Computed values

Compound & Symmetry & Theory & ΔHf [eV per atom] \\
\hline
TaNiRuPt & Pmmm & r2SCAN meta-GGA & -0.5 \\